| compound | symmetry | case | theory | remark | result | expt. |
|---|---|---|---|---|---|---|
| Cd4TeS7 | R3 | (10-11) surface | r2SCAN+rVV10 | - | surface formation energy 0.43 J/m^2 | - |
| Mg31BeSe31S | Cm | - | HSEsol | - | crystal density 3.30 g/cm^3; E_compound − E_competing phases 40 meV per atom | - |
| DyTm3O6 | Ibca | - | r²SCAN | - | E_f -3.99 eV per atom | - |
| Y2RuCu | Fm-3m | (110) surface | r²SCAN | on (110), next to Ru and Y | dissociative chemisorption energy of CH4 with fragments on neighbouring sites at the r²SCAN level -1.02 eV | - |
| moganite (SiO2) | C2/c | interstitial He | GGA-PBEsol | - | binding energy of a single interstitial He atom -0.29 eV; ΔV_rel(He_i) 10.0 Å^3; net cell magnetic moment change ΔM for one added He atom 0.00 μ_B | - |
| LiFeB2O5 | P-1 | - | r2SCAN+U | - | modulus of rigidity 58 GPa; elastic modulus 146 GPa | - |
| Ra2InSb2F | P42/mcm | - | r²SCAN | - | E_f -1.69 eV per atom | - |
| cubic LaAlO3 | Pm-3m | (110) surface | band alignment in G0W0 (on r2SCAN's bands) | about 1.5 eV less on a face of like energy; the crystal distorts in a learned potential | G₀W₀ ionization energy (IE) of the lowest-energy facet 7.87 eV; G0W0 electron affinity of the most stable surface 2.52 eV | - |
| Sr5Al2Sb6 | Pbam | - | r2SCAN+rVV10 | - | crystal density 4.80 g/cm^3; E_compound − E_competing phases -9 meV per atom; cohesive energy 3.61 eV per atom | Sr5Al2Sb6 (orthorhombic, Pnma): density 4.83 g/cm³ (X-ray density) |
| NaLi6MgV8B18F2 | P3m1 | - | r²SCAN | - | E_f -0.88 eV per atom | - |
| PdPtSb2Se2 | Pca21 | (001) surface | r2SCAN+rVV10 | - | surface formation energy 0.62 J/m^2 | - |
| Ag4Zn7Al4GeTe16 | P-4 | - | HSEsol | - | mean atomic volume 29.4 A^3/atom | - |
| CaMnSiO5 | C2/c | - | HSE | - | calculated band gap 3.25 eV | - |
| LiGdHg16Be2Se20 | P1 | (101) surface | r2SCAN+rVV10 | - | surface formation energy 0.36 J/m^2 | - |
| GeO(SeO4) | C2/c | - | HSE06 with spin-orbit coupling where it matters, at 300 K | - | m*_DOS,e (HSE06) 0.42 m0 | - |
| B7AsP6 | P3m1 | - | r²SCAN | - | net spin moment 0.00 μB per atom | - |
| AlSbO4 | Pna21 | gap: G0W0, wavelength: 589, thickness: 500 | r2SCAN+rVV10 with independent particles and G0W0's gap, where absorption reaches 1 per μm | - | photon energy at which the absorption coefficient reaches 1 μm⁻¹ 4.94 eV | - |
| ReN2H | P63mc | - | r2SCAN+rVV10 | - | bulk elastic modulus 181 GPa | - |
| HgMoTe2 | P63/mmc | interstitial hydrogen atom | r2SCAN+rVV10, against HSE06's band edges | - | donor transition level below the conduction band minimum 0.23 eV; EA − EV 1.35 eV; depth ΔE of the deepest defect level from the closer of Ec and Ev 0.23 eV; ΔE_form(H_i, q = +1) at the VBM 0.33 eV | - |
| NaLa4Pd15 | R-3m | - | r²SCAN | - | mean atomic volume 18.1 A^3/atom | - |
| Nd3BeAlSe3S4 | P63mc | (10-10) surface | r²SCAN | 4f levels left out | ionization potential (IP) 6.11 eV | - |
| AuAl | P213 | - | r²SCAN | - | E_f -0.31 eV per atom | AuAl (β): formation enthalpy -77.4 kJ/mol |
| Bi6NbO8Cl7 | P21/m | - | r2SCAN+D4 | - | E_f -1.67 eV per atom | - |
| Mg8Cd8Sn16P31N | P1 | (010) surface | r²SCAN | - | surface formation energy 0.76 J/m^2 | - |